compound  symmetry  system  method  remark  result
a-Hf0.5Zr0.5O2/a-SiO2 stack  -  Hf atom (bonded to 1 H at 1.80 Å and 5 O at 2.04 to 2.27 Å; bonded to the added H; 1.0 Å into the amorphous Hf0.5Zr0.5O2 from the interface) at interstitial H (charge -1; 0.5 Å into the amorphous SiO2 from the interface) in a stack  HSE06 ΔSCF  atoms' shifts narrowly missed their lab check; one small model of the interface; includes a wider rearrangement of the stack; the frozen core made Hf's shifts 21% too large in test molecules  core-level Hf 4f binding-energy shift (relative to the same atom without the defect) -0.34 eV
protonolysis reaction W(NH2)Cl5(g) + NH3(g) → W(NH2)2Cl4(g) + HCl(g)  -  -  PBE0-D3(BJ)//ωB97X-D3(BJ)  the same calculation in ωB97M-V missed its lab check on transition metals' reaction enthalpies  reaction enthalpy at 298 K -1.5 kJ/mol
reaction Al(Me-amd)(CH3)2* → Al(Me-amd)(CH3)* + CH3* on Al/Cu-terminated θ-CuAl2(101)  -  Me-amd: N,N'-dimethylacetamidinate  r²SCAN+rVV10//rev-vdW-DF2  the same calculation in rev-vdW-DF2 missed its lab check  activation barrier from the adsorbed reactant 0.14 eV; energy of the transition state relative to the gas-phase reactant -1.47 eV
the aqueous oxidation of the Ge-Ge bond of GeH2(GeH3)-GeH3 (a cluster model of germanium) by H2O2 with HF  -  3 further explicit waters, etchant at 1 mol/L, its parts already together, one-step oxidation  r²SCAN-D4/SMD//B3LYP-D4  this method missed its lab check; B3LYP-D4 and ωB97M-V disagree, so the saddle may be misplaced; ωB97M-V's barriers for Ge and SiGe are far above those from measured etch rates  log10 of the Eyring rate per bond in s⁻¹ (25 °C, 1 mol/L of preassociated etchant) -4.9
OH⁻-mediated Si–Ge bond breaking with N(CH3)4⁺ participation in the SiGe model compound SiH(GeH3)2-GeH3 in water  -  associative route in 1 M pre-associated etchant with 3 extra explicit solvent waters  ωB97M-V/C-PCM//B3LYP-D4  this method missed its lab check; ωB97M-V's barriers for Ge and SiGe are far above those from measured etch rates  Gibbs energy barrier at 25 °C (largest rise from the reactants or any minimum reached first) 42.8 kJ/mol; log10 of the Eyring rate per bond in s⁻¹ (25 °C, 1 mol/L of preassociated etchant) 5.3
CH3CH2I* dissociation to CH3CHI* + H* on PF3/Rh(111) with 3.0 PF3 species/nm²  -  surface cell area 1.01 nm²  harmonic transition-state theory on optB88-vdW//rev-vdW-DF2  the same calculation in rev-vdW-DF2 missed its lab check on clean surfaces' barriers; the barrier may be too high, as the path starts above the reactants' lowest state; any barrier to entering the layer is left out; only an estimate, as no saddle converged; may be too fast, as any rise to the separated fragments isn't counted; a reactant or product has no intact minimum; further bonds break past the saddle  log10 of the reaction probability per collision from the gas (300 °C, if the layer doesn't block it) 0.0
α-Al2O3  R-3c  Si on Al's site next to interstitial O, charge 0, spin 1/2, about C1 symmetry, nucleus: Si with 6 O at 1.70 to 1.95 Å, part of the defect, 3.72 Å from the atom with the most spin  DFT-HSE06  this charge is never the stable one; the isotropic part lacks core polarization  principal ²⁹Si hyperfine value (smallest in size) -12.4 MHz; principal ²⁹Si hyperfine value (middle in size) -12.4 MHz; principal ²⁹Si hyperfine value (largest in size) -16.0 MHz
rhodium aluminide (RhAl)  Pm-3m, cubic  vacancy-mediated Mo diffusion, substituting for Rh, as a complex with a vacant Rh site  DFT-r2SCAN  not checked against measurements  solute-vacancy binding energy (positive if they attract) -0.06 eV